{"compound": "reaction HfOCl2(g) + e⁻ → HfOCl(g) + Cl⁻(g)", "method": "ωB97M-V//ωB97X-D3(BJ)", "remark": "not checked against measurements", "thermodynamic threshold (T = 0 K) [eV]": 1.45}
{"compound": "EI fragmentation Rh(SiH3)(CO)2 + e⁻ → [SiH3]⁺ + Rh(CO)2 + 2e⁻ (gas phase)", "method": "r2SCAN-D4//ωB97X-D3(BJ)", "remark": "not checked against measurements", "thermodynamic threshold (T = 0 K) [eV]": 11.11}
{"compound": "gas-phase dissociative electron attachment e⁻ + GaHMeCl → GaHCl⁻ + CH3", "method": "PBE0-D3(BJ)//ωB97X-D3(BJ)", "remark": "not checked against measurements", "thermodynamic threshold (T = 0 K) [eV]": 1.22}
{"compound": "gas-phase dissociative ionization e⁻ + Si(allyl)Me3 → Si(allyl)Me2⁺ + CH3 + 2 e⁻", "method": "PBE0-D3(BJ)//ωB97X-D3(BJ)", "remark": "not checked against measurements", "thermodynamic threshold (T = 0 K) [eV]": 9.61}
{"compound": "gas-phase dissociative electron attachment e⁻ + SiHMe(OEt)2 → SiMe(OEt)2⁻ + H", "method": "B2GP-PLYP-D3(BJ)//ωB97X-D3(BJ)", "remark": "not checked against measurements", "thermodynamic threshold (T = 0 K) [eV]": 2.91}
{"compound": "formation of the AlBrI⁺/I⁻ ion pair in electron collisions with free AlBrI2 molecules", "method": "B2GP-PLYP-D3(BJ)//ωB97X-D3(BJ)", "remark": "not checked against measurements", "thermodynamic threshold (T = 0 K) [eV]": 7.74}
{"compound": "gas-phase DEA pathway from Al(SiCl3)Cl2 to the fragment anion SiCl3⁻ and its neutral counterpart AlCl2", "method": "r2SCAN-D4//ωB97X-D3(BJ)", "remark": "not checked against measurements", "thermodynamic threshold (T = 0 K) [eV]": 0.04}
{"compound": "gas-phase ion-pair formation e⁻ + NiMe2 → NiMe⁺ + CH3⁻ + e⁻", "method": "PBE0-D3(BJ)//ωB97X-D3(BJ)", "remark": "not checked against measurements; a ground state's spin is unsure", "thermodynamic threshold (T = 0 K) [eV]": 9.86}